Simulation summary

w-AlN, Ti substitutional on Al next to a Zn substitutional on Al, charge -1, spin 1/2, about Cs symmetry, nucleus: Al with 4 N at 1.87 to 1.91 Å, 3.19 Å from the atom with the most spin, mean of 2 alike by DD-PBE0 on HSE06 geometries => ²⁷Al nuclear quadrupole coupling constant (NQCC) -2.85 MHz, ∫(ρ↑ − ρ↓) dV over the atom's Voronoi cell 0.006 electrons
theta-Al₂O₃, Hf substitutional on Al next to a N substitutional on O, charge -1, spin 1/2, on the Al site with 6 O at a mean 1.93 Å and the O site with 4 Al at a mean 1.93 Å, about Cs symmetry, nucleus: Al with 4 O at 1.75 to 1.80 Å, 2.98 Å from the atom with the most spin, mean of 2 alike by r2SCAN on HSE06 geometries => ²⁷Al nuclear quadrupole coupling constant (NQCC) -5.27 MHz, ∫(ρ↑ − ρ↓) dV over the atom's Voronoi cell 0.115 electrons